[r2SCANh] MnHAsO3 in P2_1, No. 4: energy gap at the r²SCANh level = 4.43 eV, minimum direct gap minus fundamental gap from r2SCANh = 0.19 eV
[HSE06+D3] Tl2S (thallium(I) sulfide) in P-3, No. 147: E_form = -0.35 eV per atom [experiment: Tl2S (anti-CdI2 type): formation enthalpy = -97 kJ/mol]